Q: What does WC give for Sc3NiAl4 (space group #229) (remark: doubtful: it includes the strain energy of another functional's geometry)?
A: The mixing enthalpy with respect to Pm-3m ScAl and Pm-3m NiAl is 177.4 meV atom⁻¹.

Q: What does vdW-DF-C09 give for ScNiAl2 (space group P4/mmm) (remark: doubtful: it includes the strain energy of another functional's geometry)?
A: The mixing enthalpy with respect to Pm-3m ScAl and Pm-3m NiAl is 124.6 meV atom⁻¹.